CdSnS2 (P63mc, #186) by mBEEF => calculated band gap 1.37 eV
TiCo (Cmcm, #63), (001) surface, thickness t = 4.0 Å by HSE12 => calculated band gap 0.00 eV; vs lab value: bulk TiCo (Pm-3m): band gap = 0 eV (a metal, no gap)